Calculated properties

According to HSE06, a substitutional Mg atom in alpha-germanium (at the measured lattice, charge -1, spin 1/2, about Cs symmetry, nucleus: Ge with 4 Ge at 2.45 Å, 3.88 Å from the atom with the most spin, mean of 2 alike) (remark: not fully relaxed; probably depends on the cell's size; sensitive to the k-mesh; the isotropic part lacks core polarization) has a ⁷³Ge isotropic HF parameter a of -2.26 MHz and a b(⁷³Ge) (hyperfine tensor with A∥ = a + 2b) of -2.33 MHz.
At the HSE06 ΔSCF on r2SCAN+rVV10 geometries level, a surface As atom (bonded to 2 Ga and In, and to Si of the adsorbate; 0.5 Å below the adsorbate-free surface's top heavy atom) beside reacted SiCl4 (split into Cl3Si (on As) and Cl (on Ga)) on pristine In0.5Ga0.5As (110) facet (coverage 0.69 per nm²) (remark: its lab check passed, but had no case like this; the alloy is an ordered stand-in; other products may be lower) shows a binding energy offset of the arsenic 3d5/2 photoemission peak from the substrate's own peak of 0.68 eV.